PBEsol gives In6NP4As in R3 (biaxially strained by +2% in the (0001) plane, cell otherwise fixed) a calculated band gap of 0.00 eV. r2SCAN gives LiHgBiF6 in P3 a calculated band gap of 3.58 eV. PBEsol gives Cu2AlGaS2Se2 in C2 a calculated band gap of 0.86 eV. mTASK predicts that Mn2As in P4/nmm (uniaxial [100] strain of +3%, laterally clamped) has a calculated band gap of 0.00 eV. PBEsol gives Cr3MoRu2 in R-3m a calculated band gap of 0.00 eV. PBEsol+DMFT gives Ru5Pt3 in P-6m2 a calculated band gap of 0.00 eV. HISS predicts that KAg3ZrSe4 in P-43m (uniaxial [110] strain of +1.6%, laterally clamped) has a calculated band gap of 2.42 eV. PBEsol+D3 gives Cs2SiGeH6 in Pm (lattice parameters set to Rb2SiGeH6 values) a calculated band gap of 1.69 eV. HSE06 gives PdInSb in P4/nmm a calculated band gap of 0.00 eV. DD-RSH-CAM predicts that Cd5ZnSTe5 in P3m1 has a calculated band gap of 1.41 eV. sX-LDA gives ordered ZnS0.5Te0.5 in P3m1 (uniaxial [0001] strain of +3%, laterally clamped) a calculated band gap of 0.78 eV. In the lab, unstrained ZnS0.5Te0.5 (alloy) shows a band gap of 2.36 eV. HSE06 predicts that LuCoPO in P4/nmm (ε_biax = +1.5% in the (001) plane) has a calculated band gap of 0.00 eV. SCAN+rVV10 predicts that ScInS3 in Cmc2_1 has a calculated band gap of 2.03 eV. HSE06 gives YCuAu2 in P4/mmm a calculated band gap of 0.00 eV. HSE12s gives SrVP2O8 in C2/m a calculated band gap of 3.69 eV. PBEsol predicts that BaAgP in P-6m2 (remark: doubtful: the gap is so narrow that the bands may be crossed or inverted) has a calculated band gap of 0.04 eV. GW (G0W0@PBE) gives Li2SiN2 in I4/mmm (lattice parameters set to Li2CN2 values) a calculated band gap of 1.74 eV. vdW-DF3-opt1 gives Ag3Al2GaSe6 in C2 a calculated band gap of 0.30 eV. HSE06 gives Ga2AlBN4 in P-42m (ε_biax = -0.75% in the (001) plane) a calculated band gap of 4.31 eV. HSE06 predicts that In2BP3 in I-4m2 (biaxially strained by -3.6% in the (001) plane, cell otherwise fixed) has a calculated band gap of 0.74 eV. HSE06 predicts that BaSrAgBi in F-43m (ε_biax = +3% in the (111) plane) has a calculated band gap of 0.22 eV. RS-DDH predicts that InB3N4 in P-43m has a calculated band gap of 4.83 eV. optB88-vdW gives MgSc3O in Pm-3m a calculated band gap of 0.00 eV. SCAN predicts that ReMo2S4SeTe in Cm has a calculated band gap of 0.00 eV. TASK predicts that Zn6PbS6Se in R3m (lattice parameters set to Zn6HgS6Se values) has a calculated band gap of 1.40 eV. HSE06 predicts that InAlWO6 in P-31c (+2% biaxial strain in the (0001) plane) has a calculated band gap of 3.88 eV. HSE06 predicts that MnZn3Te4 in P-42m (ε_biax = +1.6% in the (110) plane) has a calculated band gap of 2.06 eV. B3LYP predicts that MgSnSiO5 in Cc has a calculated band gap of 5.39 eV. PBE0 gives In2SnTe in I-42d (remark: doubtful: the gap is so narrow that the bands may be crossed or inverted) a calculated band gap of 0.11 eV. vdW-DF3-opt2 gives CaAgZn2Al in Imm2 (on the lattice of SrAgZn2Al) a calculated band gap of 0.00 eV. HSE06 predicts that TiMn2O6 in P-31m (remark: not the ground state) has a calculated band gap of 2.68 eV. HSE06 gives Rh2AgSn in Fm-3m a calculated band gap of 0.00 eV.